HISS predicts that Rh$_{2}$Ni$_{4}$In$_{2}$BC (space group I4/mmm, No. 139) has a calculated band gap of 0.00 eV.
HSE predicts that Sr$_{2}$Al$_{2}$Si$_{2}$PN$_{5}$ (space group P1, No. 1) has a calculated band gap of 3.82 eV.
HSE gives zinc blende aluminum nitride a calculated band gap of 4.55 eV. Measurements on it find a band gap of 5.34 eV (zincblende).
HSE06+D3(BJ) predicts that AuBiOSe (space group P4/nmm, No. 129) (constrained to the AgBiOSe lattice) has a calculated band gap of 0.54 eV.
GW (G₀W₀@HSE06) predicts that arsenic selenide (space group C2/m, No. 12) has a calculated band gap of 1.22 eV. Measurements on As2Se3 (amorphous) find an optical gap of 1.76 eV (300 K, liquid quenched).
GGA-PBEsol gives HfTiAu2 (space group P4mm) (at 2.5 GPa) a calculated band gap of 0.00 eV.
HSE predicts that ordered Ga$_{0.5}$Al$_{0.5}$N (space group P4/mmm, No. 123) has a calculated band gap of 2.54 eV.
DFT-LDA predicts that CaMg$_{2}$S$_{3}$ (space group Immm, No. 71) has a calculated band gap of 2.86 eV.
HSEsol gives CsIrS2 (space group #166) a calculated band gap of 0.00 eV.
HSE gives ScIrPtSn (space group I-4m2) a calculated band gap of 0.00 eV.
DFT-LDA gives IGZO (space group R3m, No. 160) (uniaxial [1$\bar{1}$00] strain of +0.75%) a calculated band gap of 1.34 eV. Experimentally, unstrained InGaZnO4 (R-3m) has a band gap of 3.5 eV (single crystal).
r²SCAN gives TaW4Mo (space group Pm) a calculated band gap of 0.00 eV.
MVS predicts that Mn4PtNi (space group Cmmm) has a calculated band gap of 0.00 eV.
DFT-LDA predicts that ZrSi$_{2}$C$_{3}$ (space group Imm2, No. 44) has a calculated band gap of 0.34 eV.
r²SCAN gives lithium aluminum telluride (space group P$\bar{3}$m1, No. 164) a calculated band gap of 0.93 eV.
DFT-LDA predicts that Li$_{2}$YSbTe$_{4}$ (space group P2/m, No. 10) has a calculated band gap of 0.80 eV.
HSE predicts that Cu2MgSnSSe3 (space group Cm) (on the lattice of Cu2CdSnSSe3) has a calculated band gap of 1.09 eV.
r²SCAN predicts that caesium dichlorobromide (space group R$\bar{3}$m, No. 166) has a calculated band gap of 2.72 eV.
HSE predicts that SrMg2InGa (space group Fmm2) has a calculated band gap of 0.00 eV.
DD-RSH-CAM predicts that Mo$_{4}$Sn$_{3}$PbO$_{16}$ (space group R3, No. 146) has a calculated band gap of 5.43 eV.
GGA-PBEsol gives MnPb$_{2}$ (space group I4/mcm, No. 140) (remark: not the ground state) a calculated band gap of 0.00 eV.
GGA-PBEsol gives ordered Sn$_{0.25}$Si$_{0.75}$O$_{2}$ (space group Pmmm, No. 47) a calculated band gap of 3.04 eV.
rVV10 predicts that ordered Sn$_{0.5}$Ge$_{0.5}$PbSe$_{4}$ (space group P2/m, No. 10) has a calculated band gap of 0.00 eV.
optB88-vdW predicts that Ti$_{4}$Co$_{3}$Cu (space group Pmmm, No. 47) has a calculated band gap of 0.00 eV.
r²SCAN0 gives BaSeI (space group Immm) a calculated band gap of 3.97 eV.
optB86b-vdW gives HfNb (space group P2$_{1}$/m, No. 11) a calculated band gap of 0.00 eV. Experimentally, HfNb (phase not stated) has a band gap of 0 eV (a metal, no gap).
mTASK gives BiAsO4 (space group I41/a) (-1% biaxial strain in the (110) plane) a calculated band gap of 4.38 eV.
HISS predicts that VPt3 (space group Pm-3m) (+3% uniaxial strain along [001]) has a calculated band gap of 0.00 eV.
HSE predicts that ordered In$_{0.6}$Ga$_{0.2}$Al$_{0.2}$As (space group Cm, No. 8) (constrained to the In$_{3}$GaAlP$_{5}$ lattice) has a calculated band gap of 1.58 eV.
PBEsol+D3(BJ) predicts that NaAuS2 (space group P4/mbm) has a calculated band gap of 0.40 eV.
HSE predicts that BaScMg2In2 (space group P-3m1) has a calculated band gap of 0.00 eV.
TPSSh predicts that LuInNb$_{2}$O$_{8}$ (space group Cm, No. 8) has a calculated band gap of 4.49 eV.